Q: What does r2SCAN give for Pb₃Bi₂F₁₂ (No. 1)?
A: The formation energy is -2.55 eV per atom.